| Compound | Space group | System | Theory | Remark | Result |
|---|---|---|---|---|---|
| amorphous 2:1:3 indium-gallium-zinc oxide | - | O atom (bonded to 2 Ga and 1 Zn; 3.43 Å from the defect) at interstitial H (charge +1; as a hydroxyl; nearest metals Ga at 2.5 Å, In at 2.5 Å, Ga at 2.8 Å, Zn at 2.9 Å and In at 2.9 Å) | DFT (r2SCAN) | such values missed their lab check; a learned potential made the glass; the sign means little, as η is near 1 | ¹⁷O quadrupolar coupling constant C_Q -3.99 MHz; EFG asymmetry parameter η 0.93 |
| the gas-phase ligand exchange W(CH3)6 + AlCl3 → W(CH3)5Cl + Al(CH3)Cl2 | - | - | PBE0-D3(BJ)//ωB97X-D3(BJ) | not checked against measurements | enthalpy of reaction at 298 K -20.0 kJ/mol |
| amorphous SiOCN (hydrogen content 11 at.%, cell composition Si40O40N18C10H14) | - | reaction Si-C + CH3OH → Si-OCH3 + H-C of one molecule with one Si-C bond, at one 1.91 Å bond picked for a low transition state, with the attacked Si bonded to 1 O and 3 C, and the leaving C to 4 Si at angles of 106°, 107° and 122° to the bond | r²SCAN on r²SCAN+rVV10 geometries | the same calculation in r2SCAN+rVV10 missed its lab check on reaction energies; the glass is a bond-switching model | reaction energy relative to the gas-phase molecule and the pristine glass (negative = exothermic) 0.48 eV |
| low-density non-crystalline InGaZnO4 (mass density 5.53 g/cm³) | - | O atom (neighbours Ga at 1.78 Å (which has 4 O), Ga at 1.79 Å (4 O); 2.94 Å from the defect) at interstitial H (charge -1; as H on metal; nearest metals Ga at 1.5 Å, Ga at 2.7 Å, Ga at 2.8 Å, Ga at 3.2 Å and Zn at 3.3 Å) | LAK ΔSCF on r²SCAN geometries | not checked against measurements; a learned potential made the glass; usually not the lowest form at this charge; includes a lasting rearrangement of the glass; without the cell's charged background, about 0.2 eV higher per unit of positive charge | O 1s core-level binding energy shift relative to the O average in the defect-free film -0.84 eV |
| clean Al(111) | - | adsorbed product of the step NH2* → NH* + H* (earlier: NH2 is adsorbed alone), coverage 0.91 per nm² | r²SCAN on r²SCAN+rVV10 geometries | the product may have lower forms | work function of the adsorbate-covered surface 4.00 eV |
| fluorinated wurtzite ZnO(10-10) with 11.9 F per nm² | - | surface O atom (bonded to 4 Zn; 1.6 Å below the adsorbate-free surface's top heavy atom) beside intact adsorbed iPrOH, coverage 0.75 per nm² | r²SCAN ΔSCF on r²SCAN+rVV10 geometries | its lab check passed, but had no case like this; the surface is metastable, as it has a lower form; a bond of the surface opens | O 1s binding energy (referenced to the vacuum level of the adsorbate-free surface, calibrated to one measured line) 537.28 eV; oxygen 1s core-electron binding energy shift (ΔCEBE) from the same level in the substrate 0.11 eV; O 1s CLS in the initial-state approximation, relative to the substrate peak -0.14 eV; relaxation contribution to the O 1s chemical shift with respect to the substrate peak 0.25 eV |
| amorphous In-Zn oxide (In:Zn = 5:1) | - | O atom (bonded to 4 In; 3.04 Å from the defect) at an O vacancy with one H 2.8 Å away (charge -1; as H on metal; the missing O was bonded to 2 In and 1 Zn; the metals nearest to the vacant site are In at 1.8 Å, Zn at 1.9 Å, In at 2.5 Å, Zn at 2.7 Å and In at 3.6 Å) | DFT (r2SCAN) | not checked against measurements; a learned potential made the glass; it may ionize in a larger cell; metals trap two of the electrons, and in HSE06 such forms are almost never as stable as charge +1; without the cell's charged background, about 0.2 eV higher per unit of positive charge; with the core hole its sign may differ | initial-state O 1s core-level shift (CLS) from the mean O binding energy in the defect-free film -0.01 eV; change in the atom's initial-state O 1s binding energy on introducing the defect -0.04 eV |
| amorphous In-Zn oxide (In:Zn = 1:1) | - | O atom (neighbours Zn at 1.90 Å (which has 4 O), Zn at 1.98 Å (4 O), Zn at 2.00 Å (4 O), In at 2.13 Å (5 O)), defect-free, quenched sample 7 | DFT (r2SCAN) | not checked against measurements; a learned potential made the glass | initial-state O 1s core-level shift (CLS) from the mean O binding energy in the defect-free film -0.09 eV |
| m-zirconium dioxide | - | Rh replacing Zr (RhZr), charge +1, spin 1, about C1 symmetry, nucleus: O with 1 Rh at 2.14 Å and 3 Zr at 2.17 to 2.45 Å, 2.14 Å from the atom with the most spin | hybrid DFT (HSE06) | - | Np↑ − Np↓ in the atom's PAW sphere 0.022 electrons |
| clean Ta-terminated θ-TaN(0001) surface with an adsorbed Nb_5 cluster | - | unreacted with the surface | r²SCAN+rVV10 | this method missed its lab check; the program warned about an electronic state; the slab's magnetism may be an artefact | relative energy of the upright or heaped isomer with respect to the flat-lying isomer 1.49 eV |
| hydrolytic Si–F scission in Si(OH)3-F by H3O⁺ under acidic aqueous conditions | - | 6 further explicit waters, etchant at 1 mol/L, associative path | ωB97M-V/SMD//B3LYP-D4 | this method missed its lab check; probably too high, as the hydronium must stay beside the bond | Gibbs free energy of the reactant complex relative to the separated reactants at 25 °C 19.3 kJ/mol; first transition-state free energy referenced to the reactants at infinite separation (silicon–oxygen bond formation, 25 °C) 46.9 kJ/mol; ΔG(INT1, adduct) at 25 °C relative to separated reactants 36.4 kJ/mol; G_rel of intermediate 2 (adduct, 25 °C, reference: reactants at infinite separation) 55.2 kJ/mol; ΔG‡(TS3) relative to separated reactants (Si–F scission + 2 H transfers, 25 °C) 77.0 kJ/mol; Gibbs free energy change from the separated reactants to the product complex at 25 °C 50.1 kJ/mol |
| one Ta atom adsorbed on the Au(111) slab with an applied equibiaxial tensile strain of 1.5% | - | - | transition-state theory on RPBE | not checked against measurements; the adatom is metastable, as it's lower once it enters or rearranges the surface; the prefactor is assumed, and may be tenfold off | hopping rate per path in the easiest direction at 25 °C 1e+11 s⁻¹; hopping rate per path in the easiest direction at 100 °C 2.9e+11 s⁻¹ |
| a-GaZnO (Ga:Zn = 1:5) | - | O atom (bonded to 1 Ga and 3 Zn at 1.86 to 2.09 Å), defect-free, quenched sample 6 | r²SCAN with semicore states | such values missed their lab check; a learned potential made the glass; the sign means little, as η is near 1 | ¹⁷O quadrupolar coupling constant C_Q -1.97 MHz |
| diamond-cubic germanium | #227 | B–S complex (BGe–SGe), at the measured lattice, charge +1, C3v symmetry, atom: the defect's B, with 3 Ge as neighbours | DFT (r2SCAN) | - | Einstein wavenumber ν̃_E in the stiffest direction with the remaining atoms held fixed 590 cm⁻¹; Einstein wavenumber along the intermediate principal axis (all other atoms fixed) 589 cm⁻¹; ν̃_E (softest axis, all other atoms fixed) 308 cm⁻¹ |
| cubic ScAl intermetallic | #221 | self-supporting film (orientation (110), thickness 3.1 nm), 13 atomic layers, 300 K, current along [001], by projection on atomic spheres | DFT (r2SCAN) | - | ballistic conductance projected onto layer 7 from the top (Al + Sc), normalized to the total 7.3 % |
| TaBr5 on CH3CH(CH2)CH3-covered, Al-terminated Al3Ta(110) (CH3CH(CH2)CH3 coverage 3.6 nm⁻²) | - | 1.4 nm² cell | optB88-vdW//rev-vdW-DF2 | a rough estimate, and no saddle; the path's top lies elsewhere | energy for the molecule to squeeze through the adlayer, with the gas-phase molecule as zero 0.83 eV |
| surface reaction Al(CH3CH(CH2)CH3)[MeC(NMe)2]* → Al(CH3CH(CH2)CH3)* + MeC(NMe)2* on RuAl(110) terminated by Al and Ru | - | Me-amd: N,N'-dimethylacetamidinate | harmonic transition-state theory on optB88-vdW//rev-vdW-DF2 | the same calculation in rev-vdW-DF2 missed its lab check on barriers | log₁₀ of the forward rate constant kf (s⁻¹) at 200 °C 8.2; log₁₀ of the forward rate constant kf (s⁻¹) at 300 °C 8.8; log₁₀ of the forward rate constant kf (s⁻¹) at 400 °C 9.3; log10(k_rev/s⁻¹) at 300 °C, per site at unit coverages 10.8 |
| an intermediate of the gas-phase ligand exchange Pt(CH3)2(cod) + SiH2Cl2 → PtH(CH3)(cod) + SiHCl2CH3 | - | singlet, whose only reacting bonds are the old Pt-C and the new Pt-H; cod: 1,5-cyclooctadiene | ωB97X-D3(BJ) | - | Si–C distance (bond formed in the reaction) 2.93 Å; Mayer bond order of the Si–C bond formed in the reaction 0.07 |
| MoO2Cl2* dissociation to MoO2Cl* + Cl* on Al/Mo(110) with 14.3 Al atoms/nm² | - | 1.12 nm² cell | harmonic transition-state theory on r²SCAN+rVV10//rev-vdW-DF2 | the same calculation in rev-vdW-DF2 missed its lab check on clean surfaces' barriers; it may split as it lands; may be too fast, as any rise to the separated fragments isn't counted | log₁₀ of the forward rate constant kf (s⁻¹) at 200 °C 4.8; log₁₀ of the forward rate constant kf (s⁻¹) at 300 °C 6.2; log₁₀ of the forward rate constant kf (s⁻¹) at 400 °C 7.2 |
| t-Hf0.5Zr0.5O2 (100) slab in vacuum (P42/nmc, 8 cation layers) | - | indexed on a 3.6 × 3.6 × 5.2 Å cell, Hf and Zr in alternate planes, bare | r²SCAN+rVV10 | the same calculation in HSE06 missed its lab check; it may have no barrier to the lower form; only metastable; the k-mesh can miss a band edge | IE from the bulk valence band edge (two-face mean) 7.23 eV |
| the reaction Al(N(CH3)2)3* + CuCl* → Al(N(CH3)2)3Cl* + Cu* on Al/Cu-terminated θ-CuAl2(101) | - | - | r²SCAN+rVV10//rev-vdW-DF2 | the same calculation in rev-vdW-DF2 missed its lab check; the surface itself rearranges | Ea relative to separately adsorbed reactants 1.35 eV |
| Pt on Nb's site in amorphous NbN | - | mean over sites | DFT (r2SCAN) | not checked against measurements; a learned potential made the glass; some hops don't start from their lowest state; some hops end in hardly any well; sites were chosen for an easy hop of the host's atom | activation barrier for a jump into an adjacent vacant Nb site 0.83 eV |
| aqueous cleavage of the Ti-N bond of Ti(OH)3-NHTi(OH)3 (a cluster model of the oxidised surface of a nitride of Ti) by two HF | - | 3 further explicit waters, etchant at 1 mol/L, its parts already together, a path on which the metal first binds the new group | ωB97M-V/C-PCM//B3LYP-D4 | this method missed its lab check; the change with temperature is unreliable; the metal has fewer neighbors than in many solids, so may react far more easily than its film; the metal may hold too few waters; ωB97M-V's barriers on metals are below measured ones; forms with a further bridge, which can be much lower, were left out | log10 of the per-bond transition state theory rate in s⁻¹ at 80 °C with 1 M preformed etchant complex 8.9 |
| O-vacancy defect near the HfO2(100) (orthorhombic)/Al2O3 (amorphous) interface | - | 0.1 Å into the orthorhombic HfO2 from interface 2, at a site bonded to 1 Al + 2 Hf | hybrid DFT (HSE06) | one site in one model | spin-only total magnetic moment of the supercell, charge state -1 1 μB; shortest interatomic distance across the vacant site, Al-Hf, for charge state q = -1 3.00 Å; Hirshfeld spin moment of the Hf atom carrying the most spin, charge state -1 0.27 μB |
| trigonal lanthana (La2O3) | #164 | A-type structure, in tension along [2-1-10], other stresses relaxed | DFT (r2SCAN) | - | volume change at 1% tensile strain 0.2 %; volume change at 2.5% tensile strain 0.5 %; volume change at 5% tensile strain 1.2 % |
| amorphous 10:1:1 indium-gallium-zinc oxide | - | O atom (bonded to 2 In and 1 Ga; 3.16 Å from the defect) at an O vacancy (charge 0; the missing O was bonded to 3 In and 1 Ga; nearest metals Ga at 1.5 Å, In at 2.2 Å, In at 2.2 Å, In at 2.8 Å and In at 3.6 Å) | LAK on r²SCAN geometries | such values missed their lab check; a learned potential made the glass; the structure isn't a minimum in HSE06; includes a lasting rearrangement of the glass | ¹⁷O quadrupolar coupling constant C_Q 4.57 MHz |
| amorphous 1:2:1 indium-gallium-zinc oxide | - | O atom (bonded to 1 In and 2 Ga; 3.76 Å from the defect) at interstitial H (charge +1; as a hydroxyl; nearest metals Ga at 2.4 Å, Ga at 2.5 Å, Zn at 2.9 Å, In at 3.1 Å and Ga at 3.2 Å) | DFT (r2SCAN) | not checked against measurements; a learned potential made the glass; without the cell's charged background, about 0.2 eV higher per unit of positive charge; with the core hole its sign may differ | initial-state O 1s core-level shift (CLS) from the mean O binding energy in the defect-free film 0.15 eV; change in the atom's initial-state O 1s binding energy on introducing the defect 0.23 eV |
| SiH2Cl2* → SiHCl2* + H* on Ni/Si-terminated NiSi(111) with 0.6 iPr-dad per nm² | - | 1.54 nm² cell, iPr-dad: 1,4-diisopropyl-1,4-diazabutadiene | rev-vdW-DF2 | not checked against measurements | reaction energy for separately adsorbed reactants and products -1.36 eV |
| OH-terminated amorphous HfO2 (6.7 OH nm⁻²) | - | Cl atom (bonded to Hf of the surface) of reacted SiMe2Cl2 (split into C2H6ClSi (on O) and Cl (on Hf)), coverage 0.84 per nm² | r²SCAN on r²SCAN+rVV10 geometries | one small patch, and a learned potential made the glass; other products may be lower | Cl Bader charge (ground state) -0.73 e; Bader charge on core-ionised Cl, counting the hole's positive charge 0.04 e; adsorbate Bader electron gain in the core-hole state (overstates charge transfer) 0.19 |
| Si | Fd-3m | (310) surface, 18.1 Å slab, relaxed in the 1×1 cell, a cut that shares one atomic plane's atoms between the two sides | DFT (r2SCAN) | may be a surface state | ionisation potential (vacuum level minus highest occupied level) 5.12 eV |
| gaseous SiPh(OMe)2 | - | name: dimethoxo(phenyl)silicon | G0W0@ωB97X-D3(BJ)//ωB97X-D3(BJ) | not checked against measurements | binding energy of occupied level 13, counted from the highest, with levels of like energy grouped 12.6 eV; binding energy of occupied level 14, counted from the highest, with levels of like energy grouped 12.6 eV; binding energy of occupied level 15, counted from the highest, with levels of like energy grouped 13.7 eV; binding energy of occupied level 16, counted from the highest, with levels of like energy grouped 14.3 eV; binding energy of occupied level 17, counted from the highest, with levels of like energy grouped 14.9 eV; binding energy of occupied level 18, counted from the highest, with levels of like energy grouped 15.4 eV |
| atomic H adsorbed on Ru/Si-terminated CsCl-type RuSi(110) precovered with 10.3 Si per nm² | - | 0.97 nm² cell | rev-vdW-DF2 | - | nearest-neighbour H_ads–Si_surf distance 1.50 Å |